DFT results

At the r2SCAN meta-GGA level, Mn2Ga5 in P4/mbm shows a slope of ω(P) for the highest-energy phonon of 6.0 cm-1/GPa, a γ<sub>i</sub> of the highest-frequency mode of 1.89, a minimum of −∂ln ω<sub>i</sub>/∂ln V over modes with ω<sub>i</sub> ≥ 50 cm-1 of 0.5 and a bulk modulus of elasticity of 82 GPa. According to r2SCAN meta-GGA, LiTa<sub>3</sub>O<sub>8</sub> in P2<sub>1</sub>/c has a slope of ω(P) for the highest-energy phonon of 2.9 cm-1/GPa, a γ<sub>i</sub> of the highest-frequency mode of 0.37, a minimum of −∂ln ω<sub>i</sub>/∂ln V over modes with ω<sub>i</sub> ≥ 50 cm-1 of -0.3 and a bulk modulus of elasticity of 120 GPa. According to r2SCAN meta-GGA, double perovskite barium indium niobate has a slope of ω(P) for the highest-energy phonon of 7.4 cm-1/GPa, a γ<sub>i</sub> of the highest-frequency mode of 1.45, a minimum of −∂ln ω<sub>i</sub>/∂ln V over modes with ω<sub>i</sub> ≥ 50 cm-1 of -3.5 and a bulk modulus of elasticity of 157 GPa. At the r2SCAN meta-GGA level, rutile zinc(II) fluoride shows a slope of ω(P) for the highest-energy phonon of 7.3 cm-1/GPa, a γ<sub>i</sub> of the highest-frequency mode of 1.63, a minimum of −∂ln ω<sub>i</sub>/∂ln V over modes with ω<sub>i</sub> ≥ 50 cm-1 of -15.4 and a bulk modulus of elasticity of 116 GPa. Experimentally, it has a bulk modulus of 105.2 GPa (adiabatic).